Calculated properties

Formula  System  Functional  Remark  Common logarithm of the forward reaction rate coefficient (per second, from the adsorbed state) at 250 °C
a-SiO2 (4.1 OH/nm²)  reaction O-H* + Hf(MeCp)2Me(OMe) → O-Hf(MeCp)2(OMe)* + CH4 (Hf(MeCp)2Me(OMe) = methoxo(methyl)bis(methylcyclopentadienyl)hafnium) at a full inhibitor layer of butylphosphonic acid (bound by BuPO3H2 + OH* → PC4H10O3* + H2O; 3.4 per nm²), lateral cell area 1.45 nm², under 10 Pa of gas  transition-state theory on ωB97M-V//r2SCAN+rVV10  not checked against measurements; from a constrained structure, not a true saddle; one patch of a glass that a learned potential made; the slab has a lower form; with estimated vibrations  -31.1